When CeMnO₃ perovskite [Pnma] is calculated with r²SCAN+U, the magnetic moment per atom is 1.00 Bohr magnetons per atom. We ran r2SCAN meta-GGA on LaAuO₃ [Ama2] and found that its formation energy from the elements is -2.09 eV/atom. When AlB₂ (aluminum diboride) [P6/mmm] is calculated with derived from the RPA on formation and cohesion (on PBEsol's orbitals), the mass-specific heat of formation −ΔH_f/m from the RPA is 0.324 kJ/g. When SrAg2As2 [I4/mmm] is calculated with r2SCAN meta-GGA, the mean atomic volume is 22.2 Å³ per atom.